Simulation summary

r²SCAN on HSE06 geometries gives a hafnium substitutional on aluminum complexed with a hafnium substitutional on aluminum in wurtzite AlN (charge 0, spin 1, about Cs symmetry, nucleus: Al with 4 N at 1.84 to 1.90 Å, 3.19 Å from the atom with the most spin, mean of 2 alike) (remark: the ground state is unsure) a ²⁷Al quadrupolar coupling constant of 2.80 MHz and a spin-up minus spin-down electron count in the atom's Voronoi cell of 0.013 electrons.